First-principles data

Compound	Space group	System	Theory	Remark	Result
intermetallic MgPd6Ag5 (010)	Cmmm	12.0 Å film	DFT (PBEsol)	-	electron work function 4.9 eV
intermetallic CaLa2Zn (001)	Immm	12.3 Å film	mBEEF	doubtful: it includes the strain energy of another functional's geometry	surface energy σ 0.9 J m-2
MnFe4Pt3Ni4	Pmmm	neutral Ni vacancy (next to 6 Fe, 2 Ni and 4 Pt), 48-atom cell	DFT (r2SCAN)	-	density of states within about 0.4 eV of the Fermi energy 0.594 states/eV per atom; spin polarization near the Fermi level -53.88 %; total spin magnetic moment of the cell 82.1 μB; highest spin moment of any atom 3.916 μB
barium manganese cobalt phosphide BaMnCoP2	I-4m2	-	PET-OMat-S (machine-learned potential)	-	cell volume per atom 18 Å3/atom